Calculated properties

compound & symmetry & system & theory & remark & result & lab value \\
\hline
TiAl2PbO6 & I-42m & - & PBEsol & - & ΔEf -2.48 eV atom⁻¹ & - \\
ScLiSTe & Pmm2 & (001) in-plane biaxial strain of -2% & PBE & - & E_strained − E_unstrained 6.961 meV/atom; average of the two in-plane principal stresses (tension taken as positive) -2.508 GPa & - \\
HfSi2N4 & Cc & -1.2% uniaxial strain along [100] & PBE & - & volume 10.8 A^3/atom & - \\
Sr2TiMnO6 & P4/mmm & -0.8% biaxial strain in the (001) plane & PBE & not the ground state; doubtful & density of states N(E) averaged over approximately EF ± 0.2 eV 0.078 states/eV per atom; spin polarisation near the Fermi level 65.23 % & - \\
SiP (silicon phosphide) & - & two-dimensional crystal, with the lattice vectors of GeP & PBE & - & calculated VBM–CBM gap 1.64 eV & - \\
ordered Ta0.6Nb0.4N & Amm2 & (001) in-plane biaxial strain of -1% & PET-OMAD-S (machine-learned potential) & - & volume 10.5 A^3/atom & - \\
Sn2Si4C3Ge3 & Cm & (010) in-plane biaxial strain of -1.2% & PET-OMat-S (machine-learned potential) & - & volume 17.2 A^3/atom & - \\
Pt2Ti2GeSi & R3m & +1.6% (0001) biaxial strain, out-of-plane dimension fixed & PBE & - & average nearest-neighbor distance 2.569 angstrom; distance from silicon to the closest atom in its first coordination shell 2.546 angstrom; longest Si bond length in the first coordination shell 2.594 angstrom & - \\
NaIO2F2 & Cmcm & - & PBEsol & doubtful & electron band mass 1.80 m₀ & - \\
BiBr (bismuth monobromide) & C2/m & - & rev-vdW-DF2 & - & calculated Eg^dir 0.572 eV & - \\
Ga2S3 & Imm2 & at 4 GPa & GW (G0W0 from PBE) & - & calculated Eg^dir 2.795 eV & Ga2S3 (Cc) at ambient pressure: band gap = 3.2 eV \\
SiGe7 & P-43m & +2% biaxial strain in the (110) plane & AM05 & - & lowest zone-center optical phonon frequency (negative if imaginary) 79.32 1/cm & - \\
Bi3SbTe6 & - & two-dimensional crystal & PBE+D3 & - & electron band mass 0.09 m₀ & - \\
WTiS2Se2 & P3m1 & at 1.5 GPa & GFN1-xTB (tight binding) & - & density of states N(E) averaged over approximately EF ± 0.2 eV 0.565 states/eV per atom & - \\
Li2BiNbO6 & R3 & - & PBEsol & doubtful: it includes the strain energy of another functional's geometry & ΔEf -1.97 eV atom⁻¹ & - \\
Sn2BiLiO6 & R3 & 6 GPa & PET-MAD-S 1.6+D3(BJ) (machine-learned potential) & - & volume 11.9 A^3/atom & - \\
ZrHfMgBaO6 & Pmmm & - & PBEsol & - & volume 13.9 A^3/atom & - \\
ordered Zr0.25Ti0.75O2 & Cm & - & PBE & - & calculated Eg^dir 2.953 eV & - \\
BaTiO3 & Amm2 & at 6 GPa & GW (G0W0 from LDA) & - & calculated VBM–CBM gap 3.71 eV & BaTiO3 (perovskite, P4mm) at ambient pressure: band gap = 3.3 eV (approximate) \\
InAlO3 & R3c & (0001) in-plane biaxial strain of +0.8% & AM05 & doubtful & hole effective mass (harmonic mean over directions) 3.324 m₀ & - \\
Ta3ZrSi4 & Pmm2 & - & PBEsol & - & volume 16.1 A^3/atom & - \\
Eu2OTe & R-3m & +2.4% strain along [11-20], no Poisson relaxation & MACE-MPA-0 (machine-learned potential) & - & E_strained − E_unstrained 2.850 meV/atom; applied uniaxial stress (σ > 0 for tension) 1.474 GPa & - \\
PbS2 & I4/mcm & - & PBE & - & volume 24.2 A^3/atom & - \\
NbCrCSi & R3m & 3 GPa & PBEsol & - & density of states N(E) averaged over approximately EF ± 0.2 eV 0.937 states/eV per atom; mean carrier speed at the Fermi energy 2.620 10⁵ m/s; spin polarisation near the Fermi level -6.94 %; largest local magnetic moment (spin contribution) 0.188 μB & - \\
Mo2Se2TeS & - & sheet, +3% biaxial strain in its plane & PBE & - & E_strained − E_unstrained 21.48 meV/atom; average in-plane stress (tensile positive) 3.261 N/m & - \\
ordered Cd0.5Hg0.5Te & P3m1 & +2% (0001) biaxial strain, out-of-plane dimension fixed & Stillinger-Weber (force field) & - & E_strained − E_unstrained 8.100 meV/atom; average of the two in-plane principal stresses (tension taken as positive) 1.859 GPa & - \\
MnNa6Te4 & P63mc & ferromagnetic (0001) sheets with alternating magnetization & RPBE & - & net magnetic moment μ 0.00 μ_B/atom & - \\
Fe3NiO & Pm-3m & on the lattice of Fe3NiN & PBEsol & - & average nearest-neighbor distance 2.009 angstrom; average O-site bond length (6 nearest neighbors) 1.856 angstrom & - \\
Co3PdGe2Si2 & Pm & - & r2SCAN & - & ΔEf -0.28 eV atom⁻¹ & - \\
In (indium) & I4/mmm & - & PBE & - & density of states N(E) averaged over approximately EF ± 0.2 eV 0.464 states/eV per atom; mean carrier speed at the Fermi energy 14.34 10⁵ m/s & - \\
Li2PNbS6 & R3 & uniaxial strain ∥ [1-100]: +2% & GW (G0W0 from PBE) & - & calculated Eg^dir 1.598 eV & - \\
stannite CZTSe & - & +1.6% strain along [100], no Poisson relaxation & PBE & - & E_strained − E_unstrained 1.327 meV/atom; applied uniaxial stress (σ > 0 for tension) 1.175 GPa & - \\